Calculated properties

r²SCAN gives Ca3GaN [Pm-3m, cubic] a cell volume per atom of 23 Å3/atom.
r2SCAN+rVV10 gives Sr2AuSb [Fm-3m, cubic] a calculated density of 6.82 g/cm^3, a formation energy with respect to competing phases of 16 meV atom⁻¹ and a cohesive energy (E_coh) of 3.68 eV per atom.
r²SCAN predicts that TiSnO4 [Cmmm, orthorhombic] has a computed min. direct gap of 2.20 eV.
r²SCAN predicts that Zr2ON2 [C2/m, monoclinic] has a ΔHf of -2.3 eV per atom.
rev-vdW-DF2 predicts that SbAs [R3m, rhombohedral] has a calculated density of 6.20 g/cm^3, a formation energy with respect to competing phases of -5 meV atom⁻¹ and a DOS at the Fermi level of 0.10 per eV per atom. Experimentally, SbAs (allemontite, R-3m) has a density of 6.277 g/cm³ (X-ray cell).
r²SCAN gives the (010) surface of CdZnMnTe3 [Imm2] an E_surf of 0.3 J m⁻².
r2SCAN+DMFT at 600 K with a fixed double counting, paramagnetic gives NiPt2 [Pnma, orthorhombic] an energy gap from paramagnetic DMFT of 0.0 eV, a largest DMFT instantaneous local moment m_inst along the spin quantisation axis of 1.04 μB and a DMFT long-time local moment along one axis in the paramagnetic state, maximum over sites of 0.34 μB.
r²SCAN predicts that Rb2Sr(SeO4)2 [R-3m, rhombohedral] has a bulk modulus of 42 GPa.
r²SCAN predicts that Na6Ti2O7 [P2/c] has a cell volume per atom of 14 Å3/atom.
r2SCAN+rVV10 predicts that anti-K2NiF4-type Sr4Sb2O has a cell volume per atom of 30 Å3/atom.
r²SCAN predicts that Dy4CoAl [F-43m, cubic] has a cell volume per atom of 24 Å3/atom.
r2SCAN+rVV10 predicts that Al2S3 [Cc] has a computed band gap of 3.3 eV. In experiments on Al2S3 (α, P61), the band gap is 4.1 eV (300 K).
r²SCAN predicts that Ti3MnB4 [Pm, monoclinic] (nonmagnetic calculation) has a computed band gap of 0.0 eV.
HSE06 gives CHCl3 [Pnma, orthorhombic] a computed min. direct gap of 6.23 eV.
r2SCAN+rVV10 predicts that zinc-blende MnTe has a calculated density of 4.91 g/cm^3, a formation energy with respect to competing phases of 29 meV atom⁻¹ and a cohesive energy (E_coh) of 3.52 eV per atom. When MnTe (P63/mmc) is measured, the cohesive energy is 585 kJ/mol (heats of formation). When MnTe (hexagonal, P63/mmc) is measured, the density is 6 g/cm³ (298 K).
HSE06 predicts that RbTmW2O8 [C2/c] (remark: 4f moments left out) has a net magnetic moment μ of 0.0 Bohr magnetons per atom.